Calculated properties

Calculations on Se substituting for P in YPt3P in Pm (1 in 6) with MS-B86bl (remark: doubtful: it includes the strain energy of another functional's geometry) yield a substitution energy of 1.90 eV. With LDA, we obtain for a $\mathrm{Bi_{Hf}}$ center (site 3 of 4) in trigonal Hf$_4$SnS$_7$Se$_3$ in P3m1, #156 (1 in every 12 substituted) (remark: doubtful: it includes the strain energy of another functional's geometry) a substitution energy of 4.77 eV. With PBEsol, we obtain for Rh substituting for Zr (6-fold site) in hexagonal ZrO in P-62m (1 in 18) a substitution energy of 5.10 eV. With PBEsol, we obtain for In substituting for B in Ni2B in I4/mcm (1 in 8) a substitution energy of 4.12 eV. With HSE06, we obtain for a $\mathrm{Bi_{Y}}$ center (3-fold site) in hexagonal Y$_3$InN$_2$ in P6$_3$/mmc, #194 (1 in every 18 substituted) a substitution energy of 2.64 eV. Calculations on Ge substituting for Sn in Ti3Sn in Pm-3m (1 in 8) with rVV10+SOC yield a substitution energy of -0.44 eV. Calculations on a $\mathrm{In_{Ca}}$ center in tetragonal CaBiO$_2$I in I4mm, #107 (1 in every 5 substituted) with MS2 (remark: doubtful: it includes the strain energy of another functional's geometry) yield a substitution energy of 4.46 eV. With PBEsol, we obtain for Ta substituting for Ni in B2 NiAl in Pm-3m (1 in 16) a substitution energy of 2.84 eV. With r²SCAN, we obtain for Cr substituting for Mo in Nb2MoSi2 in P4/mbm (1 in 6) a substitution energy of 0.38 eV. Calculations on Bi substituting for Pb in PbClBr in Pnma (1 in 8) with r²SCAN+rVV10 (remark: doubtful: it relaxed to a cell whose proportions differ from the given one's by over 8%) yield a substitution energy of 2.19 eV. Calculations on Li substituting for Ga (5-fold site) in La2Au4ZnGa3 in P-4m2 (1 in 12) with r²SCAN (remark: doubtful) yield a substitution energy of 0.49 eV. With r²SCAN, we obtain for a $\mathrm{Bi_{Nb}}$ center in cubic PbNbF$_6$ in Fm$\bar{3}$m, #225 (1 in every 4 substituted) (remark: doubtful: the cells may differ in a second way, such as a distortion that only some of them made, so their differences needn't come from the stated change) a substitution energy of 1.57 eV. With HSE06, we obtain for N substituting for Te in PdTe2 in P-3m1 (1 in 18) a substitution energy of 4.86 eV. With r²SCAN+rVV10, we obtain for a $\mathrm{Hf_{Ta}}$ center in cubic TaRhCo$_4$ in F$\bar{4}$3m, #216 (1 in every 4 substituted) a substitution energy of -0.61 eV. Calculations on a $\mathrm{Cl_{I}}$ center in cubic Rb$_3$OI in Pm$\bar{3}$m, #221 (1 in every 7 substituted) with MS0 (remark: doubtful: it includes the strain energy of another functional's geometry) yield a substitution energy of -0.40 eV. With PBEsol, we obtain for a $\mathrm{Ge_{Ga}}$ center (next to 1 Ga and 3 Pt) in triclinic Y$_3$PtGa$_3$ in P$\bar{1}$, #2 (1 in every 12 substituted) a substitution energy of -0.31 eV.